1. B2 cobalt aluminide (Pm-3m, #221): DFT (LDA) (remark: doubtful) average Fermi velocity 3.084 10⁵ m/s